- O3-type sodium chromium disulfide (11-20) [R-3m, no. 166], film 5.3 angstroms in thickness: r²SCAN γ_surf 1.08 J/m^2
- W5Mo2 intermetallic [C2/m, no. 12], (0 0 1) surface plane, film 5.3 angstroms in thickness: EAM (force field) γ_surf 2.72 J/m^2